DFT results

substitutional Br on one Si site 5.3 Å below the Si-terminated ZrSi2(021) surface, axes c < a < b; rev-vdW-DF2; vertical position of Br above the clean surface's outermost atoms: -5.21 angstrom; Br off-centering distance: 0.09 angstrom; minimum Br–Zr interatomic distance: 2.82 angstrom; minimum Br–Si interatomic distance: 2.84 angstrom; q_Bader(Br): -0.64 e; maximum host-atom displacement: 0.32 angstrom
Br substituting for one Si atom at a depth of 5.0 Å in Ni/Si-terminated NiSi(010), shortest axis b, longest axis c; rev-vdW-DF2; vertical position of Br above the clean surface's outermost atoms: -4.90 angstrom; Br off-centering distance: 0.14 angstrom; minimum Br–Ni interatomic distance: 2.33 angstrom; q_Bader(Br): -0.31 e; maximum host-atom displacement: 0.24 angstrom
substitutional Br on the Si site 0.6 Å below the Ni-terminated δ-Ni2Si(100) surface, cell edges b₀ < a₀ < c₀, Br sits off the site in the optimized structure; rev-vdW-DF2; vertical position of Br above the clean surface's outermost atoms: 0.87 angstrom; Br off-centering distance: 1.48 angstrom; minimum Br–Ni interatomic distance: 2.41 angstrom; q_Bader(Br): -0.37 e; maximum host-atom displacement: 0.19 angstrom
Al-terminated RuAl(100) with one Al atom in the surface plane replaced by Br; rev-vdW-DF2 (remark: metastable, as the impurity lies over 1 eV lower away from the site); vertical position of Br above the clean surface's outermost atoms: 0.37 angstrom; Br off-centering distance: 0.37 angstrom; minimum Br–Ru interatomic distance: 2.54 angstrom; q_Bader(Br): -0.32 e; maximum host-atom displacement: 0.14 angstrom
(111) face of rhodium with one bromine atom incorporated substitutionally in its first atomic layer, Br displaced from the lattice site after relaxation; rev-vdW-DF2 (remark: metastable, as the impurity lies lower away from the site); vertical position of Br above the clean surface's outermost atoms: 1.69 angstrom; Br off-centering distance: 2.03 angstrom; minimum Br–Rh interatomic distance: 2.49 angstrom; q_Bader(Br): -0.25 e; maximum host-atom displacement: 0.05 angstrom
substitutional Br at a site 5.2 Å below the Mo(111) surface; rev-vdW-DF2; vertical position of Br above the clean surface's outermost atoms: -5.24 angstrom; Br off-centering distance: 0.05 angstrom; minimum Br–Mo interatomic distance: 2.59 angstrom; q_Bader(Br): -0.63 e; maximum host-atom displacement: 0.09 angstrom
substitutional Br on one Si site 1.5 Å below the Si-terminated IrSi(011) surface, shortest axis b, longest axis c; rev-vdW-DF2 (remark: metastable, as the impurity lies over 1 eV lower away from the site); vertical position of Br above the clean surface's outermost atoms: -1.41 angstrom; Br off-centering distance: 0.30 angstrom; minimum Br–Ir interatomic distance: 2.53 angstrom; minimum Br–Si interatomic distance: 2.82 angstrom; q_Bader(Br): -0.12 e; maximum host-atom displacement: 0.44 angstrom
Br_Al defect 2.1 Å beneath the Al/Ni-terminated (110) surface of NiAl; rev-vdW-DF2; vertical position of Br above the clean surface's outermost atoms: -1.80 angstrom; Br off-centering distance: 0.33 angstrom; minimum Br–Ni interatomic distance: 2.37 angstrom; q_Bader(Br): -0.45 e; maximum host-atom displacement: 0.24 angstrom